DFT results

## the reaction SiHF3* → SiHF2* + F* on Mo(321)
r2SCAN+rVV10//rev-vdW-DF2 results
remark: not checked against measurements
reaction energy E_rxn, non-interacting separate adsorbates: -2.42 eV

## homogeneous gas-phase silylation step MoOCl4 + SiHCl3 → MoO(SiCl3)Cl3 + HCl
CCSD(T)//ωB97X-D3(BJ) results
remark: not checked against measurements
enthalpy change of the reaction at 298 K: 34.8 kJ mol⁻¹

## atomic Cl adsorbed on Si-terminated C54-TiSi2(111) precovered with 18.4 Si per nm², 1.36 nm² cell
r2SCAN+rVV10//rev-vdW-DF2 results
remark: the same calculation in rev-vdW-DF2 missed its lab check on clean surfaces; the surface itself rearranges; the layer rearranges into a lower form than its reference; an adsorbed state may be short-lived; the layer is metastable
E_ads (negative if bound): -4.10 eV
change in E_ads with respect to the pristine surface (positive = less strongly bound): -0.79 eV

## SiO2 on Si(001) (model 2), O vacancy with added H (charge +1; 1.3 Å into the Si from the interface; nearest its centre are Si at 0.9 Å, H at 1.1 Å and O at 1.9 Å) in a stack
PBEsol on HSE06 geometries results
remark: atoms' shifts narrowly missed their lab check; one small model of the interface
initial-state shift in the 2p binding energy of one silicon atom caused by the defect centered 4.1 Å away: 0.37 eV
initial-state Si 2p BE shift due to the defect for the atom with the lower of 2 distinct values 4.3 Å from its center: 0.45 eV
initial-state contribution to the defect-induced Si 2p binding-energy shift ΔEB of an individual atom 4.3 Å from the defect center (algebraically higher of 2 distinct shifts at that distance): 0.55 eV
initial-state shift in the 1s binding energy of one oxygen atom caused by the defect centered 4.6 Å away: 0.32 eV
initial-state shift in the 1s binding energy of one oxygen atom caused by the defect centered 5.0 Å away: 0.37 eV

## HfZrO4 (Pc), Zn migration by the interstitial mechanism, an ordered alloy, path: the lowest for long-range travel along one line, charge 0
PBEsol results
remark: not checked against measurements
migration energy barrier: 1.69 eV

## amorphous InGaZnO4 of low density (4.75 g/cm³), Ga atom (neighbours O at 1.84, 1.84, 1.84 and 1.88 Å; nearest metal In at 2.94 Å; 4.23 Å from the defect) at an O vacancy holding one H (charge 0; as H on metal; the missing O was bonded to 2 In and 1 Ga; nearest metals Ga at 1.8 Å, In at 2.2 Å, In at 2.4 Å, Ga at 3.3 Å and Zn at 3.3 Å)
HSE06 on r2SCAN geometries results
remark: a learned potential made the glass; it may ionize in a larger cell; this form is never the stable one in HSE06
s-channel spin population in the atom's projector augmented-wave sphere: 0.012 electrons
p-projected spin density integrated over the atomic PAW sphere: 0.010 electrons
d contribution to the atomic spin moment inside the PAW sphere: 0.001 electrons

## bare TaC(100), surface Ta atom (bonded to 6 C; 2.3 Å below the surface's top heavy atom; one of 13 alike)
PBEsol ΔSCF on r2SCAN+rVV10 geometries results
remark: its lab check passed, but had no case like this
Ta 4f7/2 relative binding energy (substrate line set to zero): -0.13 eV

## gaseous Sn(NHMe)(NEtMe)⁻, doublet, anion of: (ethylmethylamido)(methylamido)tin
ωB97X-D3(BJ) results
shortest Sn–N bond length (central atom to ligand): 2.123 Å
longest center-to-ligand Sn–N distance: 2.130 Å
N–Sn–N interatomic angle: 91 deg